DFT results

- BeGaAlSe₄ (I-4), (001) biaxial strain, ε = -0.8%: WC strain energy per atom 0.760 meV per atom, mean biaxial stress (tension positive) -0.627 GPa
- ordered In₀.₈Ga₀.₂P₀.₆Sb₀.₄ (R3m), (11-20) biaxial strain, ε = -0.8%: PET-OMAD-S (machine-learned potential) strain energy per atom 1.067 meV per atom, mean biaxial stress (tension positive) -0.786 GPa
- ordered Hg₀.₅Zn₀.₅SnSb₂ (I-4), shear strain of +1.5% between the [110] and [001] directions: r2SCAN+D3(BJ)-ATM strain energy per atom 0.658 meV per atom, tangential stress 0.441 GPa
- ordered In₀.₅Ga₀.₅N (I-42d), (001) biaxial strain, ε = +0.5%: DFT-PBEsol strain energy per atom 0.355 meV per atom, mean biaxial stress (tension positive) 0.897 GPa
- ordered Cd₀.₇₅Hg₀.₂₅Te (R3m), +1.5% axial strain in the [1-100] direction: PBEsol+D3(BJ) strain energy per atom 0.822 meV per atom, stress along the uniaxial loading direction (positive for tension) 0.554 GPa
- Cu₂HgSnS₄ (I-42m), -2.4% axial strain along [100] at fixed cross-section: MACE-MPA-0 (machine-learned potential) strain energy per atom 3.029 meV per atom, stress along the uniaxial loading direction (positive for tension) -1.854 GPa
- Sc₄La₃BiO₁₂ (P1), (001) biaxial strain, ε = +1%: DFT-PBEsol strain energy per atom 1.718 meV per atom, mean biaxial stress (tension positive) 2.108 GPa
- Rb₂Sc₂F₄Br₃Cl (I4mm), (001) biaxial strain, ε = -4.5%: DFT (r2SCAN) strain energy per atom 46.47 meV per atom, mean biaxial stress (tension positive) -7.279 GPa
- ordered In₀.₆Al₀.₄P₀.₆As₀.₄ (Imm2), (001) biaxial strain, ε = +2%: optB86b-vdW strain energy per atom 5.385 meV per atom, mean biaxial stress (tension positive) 1.713 GPa
- ordered Cd₀.₅Hg₀.₂₅Zn₀.₂₅Se (Cm), (001) biaxial strain, ε = +1.6%: DFT (LDA) strain energy per atom 2.745 meV per atom, mean biaxial stress (tension positive) 1.038 GPa
- CdLa₃O (Pm-3m), +2% axial strain in the [110] direction: optB88-vdW strain energy per atom 2.675 meV per atom, stress along the uniaxial loading direction (positive for tension) 1.681 GPa
- cinnabar (HgS), shear strain of +2.25% between the [0001] and [1-100] directions: DFT (LDA) strain energy per atom 0.820 meV per atom, tangential stress 0.530 GPa